DFT results

PBE0-D3(BJ)//ωB97X-D3(BJ) predicts that the gas-phase dissociation SiH3(OEt) → SiH2(OEt) + H (remark: not checked against measurements) has a bond cleavage energy at 0 K of 3.71 eV. ωB97X-D3(BJ) predicts that the gas-phase abstraction reaction of SiH<sub>3</sub>N(CH<sub>3</sub>)<sub>2</sub> with NH<sub>2</sub> to give SiH<sub>2</sub>N(CH<sub>3</sub>)<sub>2</sub> and NH<sub>3</sub> has a new N–H bond length in the second product of 1.01 Å, a Mayer bond order (MBO) of the newly formed N–H bond in the second product of 1.00 and a partial atomic charge of nitrogen in the second product (Hirshfeld method) of -0.33 e. PBE0-D3(BJ)/SMD//B3LYP-D4 with no outer waters gives the binding of the CH<sub>3</sub>S⁻ anion to [Ni(H<sub>2</sub>O)<sub>6</sub>]²⁺ yielding [Ni(CH<sub>3</sub>S)(H<sub>2</sub>O)<sub>5</sub>]⁺ + H<sub>2</sub>O in water (ligand, in any protonation state: methanethiolate) (remark: the same calculation in ωB97M-V/SMD missed its lab check; the method's mean absolute error on like measurements is 8.8 log units) a log10 K<sub>assoc</sub> at T = 25 °C of 15.0. HSE06 on r2SCAN+rVV10 geometries gives wurtzite GaN with 8.33% Ca and 8.33% Si on the cation sublattice (unstressed, one Ga<sub>40</sub>Ca<sub>4</sub>Si<sub>4</sub>N<sub>48</sub> SQS, uniform polarity inversion across the flat-layer hexagonal state) a computed E<sub>gap</sub> (at the transition state) of 2.67 eV. r2SCAN-D4//ωB97X-D3(BJ) predicts that the gas-phase abstraction Pt(MeCp)(CH3)3 + OH → Pt(cyclo[C(CH2)CHCHCHCH])(CH3)3 + H2O (remark: the same calculation in ωB97M-V missed its lab check on activation energies) has an enthalpy of activation at 298 K (doublet pathway, from separated reactants) of -33.0 kJ/mol. PBEsol on r2SCAN+rVV10 geometries gives a w-AlN(0001) capacitor (Al(111) electrodes, shorted, V = 0) (8 cation planes thick, fcc Al strained to fit the film, abrupt single-domain model, polarized from bottom to top, with one N moved from the film's outermost layer into the electrode at the bottom interface, one per 58 Å², neutral cell) (remark: not checked against measurements; an electrode reconstructed) an energy change on moving that nitrogen atom into the electrode of 1.53 eV. ωB97M-V//r2SCAN+rVV10 predicts that OH on amorphous Al<sub>2</sub>O<sub>3</sub> (7.2 F per nm²) (coverage 0.90 × 10¹⁴ cm⁻², molecular state) (remark: not checked against measurements; one small patch, and a learned potential made the glass; the surface is metastable, as it has a lower form) has an E<sub>ad</sub> (negative values indicate attraction to the surface) of -1.63 eV. r2SCAN+rVV10 predicts that SiMe3(OEt) adsorbed on hydroxylated anatase TiO2(001), with 4.7 terminal OH per nm² (coverage 0.78 × 10¹⁴ cm⁻², molecular state) (remark: the real surface's reconstruction is left out) has a d<sub>min</sub>(H···O) for O-H···O hydrogen bonds donated by the surface of 1.60 Å, a largest change in Si-O bond length on adsorption of 0.030 Å, a largest change in C-O bond length on adsorption of 0.025 Å and a largest change in Si-C bond length on adsorption of -0.013 Å. vdW-DF2 predicts that Ta(NMe2)5 adsorbed on Ru(0001), with a full layer of H in fcc hollows (coverage 0.99 × 10¹⁴ cm⁻², molecular state) (remark: not checked against measurements; at best metastable, as a reacted form is lower in r2SCAN+rVV10) has an E<sub>ad</sub> (negative values indicate attraction to the surface) of -0.85 eV. r2SCAN+rVV10//rev-vdW-DF2 predicts that Al-terminated RuAl(100) with an adlayer of CH<sub>3</sub> (cell cross-section 1.07 nm^2) (remark: not checked against measurements) has a mean adsorption energy per adsorbate at 0.9 per nm² (negative values mean binding) of -2.12 eV, a mean adsorption energy per adsorbate at 2.8 per nm² (negative values mean binding) of -2.10 eV, a mean adsorption energy per adsorbate at 5.6 per nm² (negative values mean binding) of -2.07 eV, a mean adsorption energy per adsorbate at 6.5 per nm² (negative values mean binding) of -2.03 eV, a mean adsorption energy per adsorbate at 7.4 per nm² (negative values mean binding) of -1.98 eV and a mean adsorption energy per adsorbate at 8.4 per nm² (negative values mean binding) of -1.91 eV. r2SCAN+rVV10 gives a surface Ti atom (bonded to 8 Si, and to F of the adsorbate; level with the adsorbate-free surface's top heavy atom) beside intact adsorbed HF on bare TiSi<sub>2</sub> (001) substrate (C54 phase) (at a coverage of 0.64/nm²) (remark: the thin slab distorts; the surface is metastable, as it has a lower form) a smallest bond length d(Ti–Si) of 2.55 Å, a maximum Ti–Si bond length of 2.89 Å and a length of the Ti-F bond to the adsorbed species of 2.20 Å. PBEsol on rescaled r2SCAN geometries (VASP) predicts that one N atom replacing C at a (6,2) stacking fault (double Shockley type) on the (0001) plane of SiC (P6<sub>3</sub>mc, no. 186) (polytype 4H, Zhdanov indices listed towards the silicon face, defect charge +1, with respect to its bulk h site on whichever side of the polar fault is lower in energy) (remark: not checked against measurements; uncertain by about 0.01 eV from the potential step across the fault) has a segregation energy in a cubic-stacked layer 0.9 Å from the fault centre towards the cation face of 0.153 eV, a segregation energy E<sub>seg</sub> (negative if favorable) in locally cubic stacking, 1.6 Å from the fault center on the anion-face side of 0.092 eV and a segregation energy E<sub>seg</sub> (negative if favorable) in locally cubic stacking, 4.1 Å from the fault center on the anion-face side of 0.039 eV. DFT (r2SCAN) predicts that the (111) twin interface in MnP-type NiSi has a minimum Ni–Ni separation of 2.59 Å, a shortest Ni–Si interatomic distance of 2.23 Å and a minimum Si–Si separation of 2.27 Å. ωB97X-D3(BJ) predicts that the transition state of the gas-phase addition MoO2Cl2 + H2 → MoH(O)(OH)Cl2 (singlet path) has an imaginary frequency ν‡ (absolute value) of 1744 cm^-1, a r(Mo–H) for the extra bond linking the two reactants of 1.86 Å, a Mayer bond order for the additional inter-reactant Mo-H bond of 0.25 and a Hirshfeld charge of the first reactant fragment of -0.08 e. CCSD(T)//ωB97X-D3(BJ) predicts that the gas-phase dissociative ionization e⁻ + PH2(NH2) → PH(NH2) + H⁺ + 2 e⁻ (remark: not checked against measurements; a structure keeps a stray imaginary mode) has a thermochemical reaction threshold ΔE(0 K) of 16.78 eV. r2SCAN with semicore states gives an In atom (bonded to 6 O at 2.11 to 2.32 Å) in amorphous InGaZnO_x (In/Ga/Zn molar ratio 5/1/6) (quenched structure 4, no defects) (remark: such values missed their lab check, which had only other elements; a learned potential made the glass) a ¹¹⁵In quadrupolar coupling constant C_Q of -203 MHz. r2SCAN with HSE06 band edges gives P on N's site in ScAl7N8 (Cm) (an ordered alloy, on the 2a site with 4 Al neighbours at a mean 1.94 Å, in the growth that favours it most, with chemical potentials relative to the elements of -2.08 eV for P and -3.05 eV for N) (remark: the host itself is unstable; the chemical potentials are unsure; an unsure finite-size correction; not checked against measurements) a ΔE<sub>f</sub>(q = +5) with the Fermi energy at the VBM of -1.05 eV, a ΔE<sub>f</sub>(q = +4) with the Fermi energy at the VBM of -0.32 eV and a ΔE<sub>f</sub>(q = +3) with the Fermi energy at the VBM of -0.27 eV. optB88-vdW//rev-vdW-DF2 gives the reaction MoOF4(g) + 19/9 CH3CH(CH3)OH(g) → Mo(s) + 2 CH3C(CH3)O(g) + 1/3 CO2(g) + 4/9 H2O(g) + 4 HF(g) (remark: this method missed its lab check, putting depositions too far uphill) a ΔE<sub>elec</sub> of reaction of 3.42 eV, a reaction Gibbs energy at 200 °C with all gaseous species at partial pressures of 1 bar of 0.59 eV, a reaction Gibbs energy at 300 °C with all gaseous species at partial pressures of 1 bar of 0.05 eV and a reaction Gibbs energy at 400 °C with all gaseous species at partial pressures of 1 bar of -0.49 eV. r2SCAN+rVV10 gives wurtzite AlN with 8.33% Ca and 8.33% Hf on the cation sublattice ((0001) growth plane, +2% biaxial strain, disorder represented by a single quasi-random Al<sub>40</sub>Ca<sub>4</sub>Hf<sub>4</sub>N<sub>48</sub> supercell) a density of 3.965 g/cm³, an effective polar phonon frequency for E ⊥ c of 590 cm^-1 and an effective IR-active phonon frequency for E ∥ c of 515 cm^-1. ωB97M-V//ωB97X-D3(BJ) gives the gas-phase dissociative electron attachment e⁻ + MoCl3(OMe) → MoCl2(OMe) + Cl⁻ (remark: not checked against measurements) a thermochemical reaction threshold ΔE(0 K) of -0.26 eV. DFT (r2SCAN) predicts that a Ga atom (bonded to 6 O; 3.44 Å from the defect) at interstitial H (charge +1; as a hydroxyl; nearest metals In at 2.4 Å, Ga at 2.5 Å, Ga at 2.6 Å, Ga at 2.8 Å and Ga at 3.0 Å) in amorphous InGaZnO_x (In/Ga/Zn molar ratio 1/4/1) (remark: not checked against measurements; a learned potential made the glass; without the cell's charged background, about 0.2 eV higher per unit of positive charge; with the core hole its sign may differ) has a Ga 1s binding energy shift without final-state effects, relative to the Ga average in the defect-free film of -0.46 eV and a defect-induced initial-state shift in the Ga 1s binding energy of the same atom of 0.12 eV. rev-vdW-DF2 predicts that substitutional C at a site 4.6 Å below the W(100) surface (carbon relaxes away from the ideal site) (remark: this method missed its lab check on pure metals) has a substitution energy of C for W (C referenced to gas-phase CH<sub>4</sub> minus 2 H<sub>2</sub>, W to solid W) of 4.04 eV. r2SCAN+rVV10 predicts that the reaction Si-N + H2 → Si-H + H-N of one molecule with one Si-N bond in a-Si<sub>3</sub>N<sub>4</sub> (at one 1.66 Å bond picked for a low transition state and for a low product, with the attacked Si bonded to 4 N, and the leaving N to 2 Si at an angle of 113° to the bond, with the molecule beside it, before it reacts) (remark: a learned potential made the glass) has a Bader charge on Si at the site of attack of 3.06 e, a net atomic charge of the leaving N from Bader analysis of -2.18 e, a QTAIM charge of the molecule's attacking H atom of -0.25 e and a Bader charge on the transferred H atom of 0.18 e. r2SCAN+rVV10 gives MeOH adsorbed on bare Co(0001) (coverage 1.19 per nm², intact) a net Bader charge of the adsorbate of 0.00 e, an adsorbate-induced work-function shift, Δφ of -0.97 eV and a size of the Hirshfeld-partitioned spin moment on the adsorbed species of 0.03 μB.